{"compound": "V4MnNiIrSn", "space_group": "R3m, no. 160", "method": "r2SCAN", "volume [Å³ per atom]": 14}
{"compound": "BaCaPd2O5", "space_group": "P21/m", "method": "r2SCAN", "volume [Å³ per atom]": 14}